First-principles data

At the r²SCAN+D3(BJ) level, a neutral Se vacancy (V_Se) (site 1 of 3) in Hf4ZrSe10 (C2/m) (45 atoms/cell) shows an average outward movement of the atoms coordinating the defect site of 0.376 Å and a largest host-atom relaxation distance of 0.379 Å. At the optB88-vdW level, the (11-20) surface of MgLa2SnO6 (R-3) (8.5 Å film) shows an EA of 3.21 eV. At the r²SCAN+D3(BJ) level, Ta2MoWSe8 (Pm) (remark: doubtful: the cell may not be fully relaxed) shows an electronic DOS in a window of about ±0.4 eV centered on the Fermi energy of 0.355 states/eV per atom. At the PET-OMat-S (machine-learned potential) level, Mg substituting for Au (Mg_Au) in AcAuAsH (P3m1) (1 out of 8) shows a substitutional energy of -0.06 eV.